Crystal	Case	Theory	Remark	Theoretical mean energy of the majority-spin Sn s level in the gap (above the valence band edge) [eV]	Theoretical bottom of the majority-spin Sn s level in the gap (above the valence band edge) [eV]	Theoretical top of the majority-spin Sn s level in the gap (above the valence band edge) [eV]	Filling of the majority-spin Sn s level in the gap [%]	Share on Sn of the majority-spin Sn s level in the gap [%]
Sn-doped AlAs (F-43m, 6.25% of Al sites substituted, 1.4×10²¹ cm⁻³)	neutral dopants in a periodic supercell, undoped r2SCAN lattice parameters, without SOC	TASK on r²SCAN geometries	not checked against measurements; its carriers are neither clearly free nor bound	2.39	2.19	2.49	90	31